Simulation summary

DFT-HSE06 predicts that Ag4Cu in P4/nmm has a calculated bandgap energy of 0.0 eV. r²SCAN+D3(BJ)+SOC predicts that a neutral Ge vacancy (site 3 of 8) in Sn3Ge4 in Cm (42-atom cell, Ge-rich) (remark: doubtful: it includes the strain energy of another functional's geometry) has a formation energy of 2.0 eV. DFT (LDA) gives the point defect Cd_Zn (site 1 of 3) in ZnHgTe2 in P1 (1 in 6) (remark: doubtful: it includes the strain energy of another functional's geometry) a ΔE_sub of 0.0 eV. r²SCAN+rVV10 predicts that the neutral point defect Cr_i in CrTl2AgCl6 in C2/m (30-atom cell) has a total spin moment per cell of 15 μB and a highest spin magnetic moment among all atomic sites of 3.459 μB. optB86b-vdW predicts that a (11-20) slab of NiAs-type BaO in P6_3/mmc (15.0 Å film) (remark: doubtful: it includes the strain energy of another functional's geometry) has a specific surface energy of 0.8 J m⁻². DFT-PBEsol gives a (001) slab of CuRbTe3 in C2/c (11.5 Å film) a density of states within about 0.2 eV of the Fermi energy of 0.484 states/eV per atom. DFT (LDA) gives the neutral point defect Mn_i in Cr2MnS4 in P-1 (28-atom cell, from the pure elements) (remark: doubtful: it includes the strain energy of another functional's geometry) a formation energy of 0.4 eV. DFT-PBEsol predicts that CaKSbI6 in P312 has a bulk modulus B0 of 10 GPa. DFT-r2SCAN predicts that the point defect Zr_Hf (next to 12 Al, 1 Hf and 3 Ti) in Al8TiHf3 in R3m (1 in 12) has a unit-cell edge length a of 5.228 Å, a lattice parameter c of 25.61 Å, a ⟨dNN⟩ (dopant site, 16-fold coordination) of 3.102 Å and a volumetric strain based on volume per atom of 0.178 %. DFT-PBEsol gives the neutral point defect V_S (site 1 of 2) in BiY6As2S3 in P-1 (36-atom cell) a density of states within about 0.4 eV of the Fermi energy of 0.346 states/eV per atom. MVS predicts that LiO2Cl in P4_2/ncm (remark: doubtful) has a hole conductivity effective mass (directional harmonic mean) of 5.147 m₀. DFT (LDA) gives the (10-10) surface of NiAl5 in P-3m1 (4.9 Å film) (remark: doubtful: it includes the strain energy of another functional's geometry) a specific surface energy of 1.2 J m⁻². HSE12 gives a neutral Y interstitial in Y4SbAsSe2 in P2/m (32-atom cell) a density of states within about 0.4 eV of the Fermi energy of 0.322 states/eV per atom. DFT-r2SCAN predicts that Ga substituting for Si (site 2 of 5) in GeSi5 in P-6m2 (1 in 40) has a unit-cell edge length a of 3.855 Å, a lattice parameter c of 19.19 Å, a ⟨dNN⟩ (dopant site, 4-fold coordination) of 2.409 Å and a volumetric strain based on volume per atom of 0.211 %. DFT-r2SCAN predicts that the point defect Na_Sr in TaNiSr2O6 in I4/m (1 in 8) has a density of states within about 0.4 eV of the Fermi energy of 0.139 states/eV per atom, a spin polarization near EF of 97.05 %, a total spin moment per cell of 3 μB and a highest spin magnetic moment among all atomic sites of 0.824 μB. DFT-r2SCAN gives the point defect Ge_As in Zn3AsCl3 in Pm (1 in 4) a unit-cell edge length a of 6.652 Å, a b lattice parameter of 3.890 Å, a lattice parameter c of 6.908 Å, a ⟨dNN⟩ (dopant site, 4-fold coordination) of 2.362 Å and a volumetric strain based on volume per atom of 0.553 %. DFT-HSE06 predicts that the neutral point defect V_Ir in Ir2Ru7Nb3 in P-4m2 (48-atom cell, from the pure elements) (remark: doubtful: it includes the strain energy of another functional's geometry) has a formation energy of 3.6 eV. HSE12 gives a (10-10) slab of CdPb2Se3 in P-3m1 (10.9 Å film) a calculated bandgap energy of 1.6 eV. DFT-r2SCAN predicts that the neutral point defect V_N (site 1 of 3) in Ti7CN6 in C2/m (42-atom cell, from the pure elements) has a formation energy of 3.1 eV. SevenNet-0 (machine-learned potential) gives MoVNbHfO6 in R3 a bulk modulus B0 of 136 GPa. DFT-HSE06 predicts that the point defect Li_Cu (next to 2 Al, 6 Cu, 2 Nb and 2 Ta) in Al3Cu3NbTa in P4mm (1 in 12) has a density of states within about 0.4 eV of the Fermi energy of 0.408 states/eV per atom. DFT-HSE06 gives a (100) slab of Sn3FeLa in I4mm (4.7 Å film) a density of states within about 0.2 eV of the Fermi energy of 0.205 states/eV per atom, a spin polarization near EF of -11.84 % and a highest spin magnetic moment among all atomic sites of 3.009 μB. DFT (LDA) gives the (001) surface of gamma-LiFeO2 in I41/amd (4.1 Å film) a calculated bandgap energy of 0.0 eV. SevenNet-l3i5 (machine-learned potential) gives PtCoNiCuRu4 in I4mm a ΔE_mix vs. P4mm PtNi2CuRu4 and P4mm PtCo2CuRu4 of 5.467 meV per atom. DFT-r2SCAN predicts that Ca2CdAsBi in Cmc2_1 has a calculated lowest direct bandgap of 0.728 eV. SOGGA gives a (110) slab of Al2RhTa in P4/mmm (16.5 Å film) a density of states within about 0.2 eV of the Fermi energy of 0.457 states/eV per atom. r²SCAN+D3(BJ)-ATM gives SrScAs in P4/nmm a formation enthalpy of -1.1 eV/atom. DFT-PBEsol gives a (110) slab of Al3Rh2Nb in P4/mmm (10.4 Å film) a specific surface energy of 2.1 J m⁻². PET-OMAD-S (machine-learned potential) gives the (110) surface of Sr3PbTe4 in P4/mmm (13.1 Å film) a specific surface energy of 0.3 J m⁻². DFT-HSE06 gives a (100) slab of InNiCoSb in P2_1 (14.6 Å film) a work function φ of 4.4 eV. vdW-DF2 gives the point defect Mo_Ru in ZnRu2O6 in P4_2/mnm (1 in 8) (remark: doubtful: the average over energy may be far from the value at the Fermi level itself, and can even change the other way) a density of states within about 0.4 eV of the Fermi energy of 0.554 states/eV per atom. DFT (LDA) gives a nanosheet of Pb2GeBr6 in P-31m (1 layer) a hole conductivity effective mass (directional harmonic mean) of 4.244 m₀.